At the DFT (r2SCAN) level, Ta4Co4Si7 (space group I4/mmm) shows a shear modulus of 141 GPa and a Young's modulus of 354 GPa.
According to DFT (r2SCAN), Hf2Zr2Co2In5 (space group P2/m) has a formation energy of -0.36 eV/atom.
At the DFT (r2SCAN) level, a Ba3As2O8(0001) slab (space group R-3m, no. 166) shows a surface energy of 0.51 J/m2.
At the DFT (LDA) level, the (311) surface of NiSi2 (space group Fm-3m) (no spin) shows a surface energy of 1.60 J/m2.
At the DFT (PBEsol) level, RuZr5Sb2 (space group I4/mcm, no. 140) shows a formation energy of -0.63 eV/atom.
At the DFT (r2SCAN) level, an alpha-Zr(0001) slab (space group P63/mmc, no. 194) shows a surface energy of 1.76 J/m2. In experiments on Zr (α (hcp), P63/mmc), the mean surface energy is 1.9 J/m².
At the RPBE level, a Mn11Ge8(001) slab (space group Pnma, no. 62) shows an adsorption energy of H by RPBE of -0.48 eV, an adsorption energy of OH by RPBE of -0.79 eV and an adsorption energy of H less that of OH by RPBE of 0.30 eV.
According to DFT (r2SCAN), Li2GeS3 (space group Cmc21, no. 36) has an electronic permittivity by r2SCAN of 4.37.
At the DFT (r2SCAN) level, the (130) surface of Zr4SiC2 (space group Cmcm) (remark: on (130), N next to Zr, H to Si and Zr) shows an energy of NH3's fragments side by side in r2SCAN of -1.61 eV.
At the DFT (r2SCAN) level, monoclinic YKRb2F6 shows a shear modulus of 13 GPa and a Young's modulus of 35 GPa.
At the DFT (r2SCAN) level, a neutral Sr-site vacancy in CuPt2Sr2 (space group Immm, no. 71) (Sr-rich conditions) shows a formation energy of 2.32 eV.
At the DFT (r2SCAN) level, a neutral O-site vacancy in HgSb2O6 (space group P-31m, no. 162) shows a change of the net moment by a vacancy of 0.00 μB.
At the DFT (LDA) level, a gamma-Nb4N3(100) slab (space group I4/mmm, no. 139) shows a work function of 3.50 eV.
According to a learned potential, on slabs that it relaxed and DFT didn't, Pd2Se3 (space group Pmmn, no. 59) has a mean surface energy of the equilibrium shape, from slabs that a learned potential relaxed and DFT didn't of 0.34 J/m², a share of the equilibrium shape on its main form of face, from slabs that a learned potential relaxed and DFT didn't of 72 %, a flatness of the equilibrium shape, from slabs that a learned potential relaxed and DFT didn't of 4.922, an elongation of the equilibrium shape, from slabs that a learned potential relaxed and DFT didn't of 1.29 and a sphericity of the equilibrium shape, from slabs that a learned potential relaxed and DFT didn't of 0.60.
According to DFT (r2SCAN), GaV4C2 (space group P63/mmc, no. 194) has a volume of 11.3 Å³/atom.
At the DFT (r2SCAN) level, a Hf3MgN4(100) slab (space group Pm-3m, no. 221) shows an adsorption energy of whole N2 in r2SCAN of -0.39 eV.
According to DFT (r2SCAN), Al4La3 (space group Immm, no. 71) has a bulk modulus of 49 GPa.
According to the study of a defect (r2SCAN+rVV10, against HSE06's band edges), Tl on Hg's site in Hg2Cd3SeS4 (space group I-4m2) has a defect's formation energy in mid-gap, under the growth that favours it of -0.14 eV and a defect's formation energy in mid-gap on its cheapest site, under the growth that favours it of -0.14 eV.
At the DFT (r2SCAN) level, the (112) surface of HoNiGa2 (space group Cmcm) (no spin) shows a work function of 3.99 eV.
At the r2SCAN+rVV10 level, Sn3La5 (space group P63/mcm, no. 193) shows a shear modulus of 27 GPa and a Young's modulus of 69 GPa.
According to hybrid DFT (HSE06), Ti2PbBaO6 (space group P4mm, no. 99) has a computed least direct gap of 3.93 eV, a computed band gap with spin-orbit coupling of 3.19 eV and a density of 6.90 g/cm³.
At the DFT (r2SCAN) level, InSiTe3 (space group P-31m, no. 162) shows a bulk modulus of 19 GPa.
According to DFT (r2SCAN), the (001) surface of ZrNb2Al4 (space group I4/mmm) has a surface energy of 2.11 J/m2.
According to r2SCAN+rVV10, BiSmCaSrO6 (space group P-1, no. 2) (remark: 4f moments left out) has a magnetic moment of 0.00 μB/atom.